Task: estimate the ωB97M-V//r²SCAN+rVV10 result for BH3 adsorbed on α-cristobalite SiO2(101) with 4.9 single silanols per nm² (coverage 0.61 per nm², intact) (remark: the same calculation in r2SCAN+rVV10 missed its lab check; counts from the monomer, though the vapour can be largely dimers).
Answer: E$_{ads}$ (negative for stable adsorption) -0.84 eV